Pt₃TeS₅ in Cm, monoclinic, -1.5% axial strain in the [010] direction | BEEF-vdW (remark: doubtful: it relaxed to a cell whose proportions differ from the given one's by over 8%) | E(ε) − E(0): 1.857 meV atom⁻¹ | uniaxial normal stress (compression negative): -1.725 GPa
NiSiS3 in C2/m | r2SCAN+rVV10 | theoretical density: 3.105 g cm⁻³ | avg. NN distance rNN: 2.147 Å | unit cell dimension a: 13.94 Å | b: 3.293 Å | lattice parameter c: 8.816 Å | angle between the a and c axes of the conventional cell: 104.7 degrees
Li₃Cl₂At in Imm2, orthorhombic | HSE | calculated minimum direct energy gap: 4.219 eV | arithmetic mean of the Voigt and Reuss shear moduli: 7.82 GPa | modulus of elasticity (Hill average): 20.79 GPa | Hill-averaged Poisson ratio: 0.330 | longitudinal wave velocity of the polycrystalline aggregate: 3.035 km/s | transverse acoustic velocity vT in polycrystalline form: 1.530 km/s
dolomite-type MgSrC₂O₆ | GGA-PBEsol | lowest zone-center optical phonon frequency (negative if imaginary): 91.80 cm⁻¹ | ε∞ (isotropic average): 2.763 | long-wavelength refractive index n∞ averaged over polarisation directions: 1.662 | double refraction (ne − no): -0.183
Cd₄PbSeTe₄ in I4/mmm, tetragonal | LDA | N(E) within ~0.2 eV of EF: 0.380 states/eV per atom
ordered K₀.₅Rb₀.₅TlO in Cm, monoclinic, (010)-plane biaxial strain: -2.4%, cell clamped out of plane | r2SCAN+D3(BJ) | total (electronic + ionic) dielectric constant: 9.2
ordered Hf₀.₅Ti₀.₅NbGe in I4mm, tetragonal | r²SCAN | average volume per atom: 17.6 Å³ per atom
SnCo₂Mn in Fm3̄m, cubic, (001) in-plane biaxial strain of -1.5% | PET-OMat-S (machine-learned potential) (remark: without LO-TO splitting) | highest Γ-point phonon frequency: 248 cm⁻¹